Computed values

Compound & Space group & Case & Method & Lattice constant a [Å] & Lattice constant b [Å] & Density [g/cm³] & Mean distance to the nearest neighbour [Å] & Shortest distance from Cl to its first shell of neighbours [Å] & Longest distance from Cl to its first shell of neighbours [Å] \\
\hline
Br3ClCsCu2Tl & P1, #1 & +2.4% biaxial strain in the (001) plane & r2SCAN & 6.912 & 7.218 & 4.416 & 2.481 & 2.124 & 2.124 \\